* Cs2GeO2Se in P2_1/m, No. 11: HSE06 calculated smallest direct gap 3.27 eV, calculated Eg (with SOC) 3.24 eV